Q: What does r²SCAN+rVV10 give for a Cl atom (bonded to Mo) of intact adsorbed MoOCl4 on clean Co(0001) surface (at a coverage of 1.19/nm²) (remark: at best metastable, as a reacted form is lower)?
A: The bond length Cl-Mo is 2.31 Å and the height above the adsorbate-free surface's top heavy atom is 4.4 Å.